DFT results

double perovskite LiLa2NbO6, +0.5% uniaxial strain along [001]; r²SCAN (remark: doubtful); orientationally averaged effective hole mass (harmonic average): 2.442 m_e
Mg2CdI6 in #12, at 8 GPa; rMS-RPBEl; orientationally averaged effective hole mass (harmonic average): 0.698 m_e
palmierite-type Sr3V2O8; PBEsol (remark: doubtful); orientationally averaged effective hole mass (harmonic average): 2.026 m_e
Ag2AlGaTe4 in #82; r²SCAN; orientationally averaged effective hole mass (harmonic average): 0.246 m_e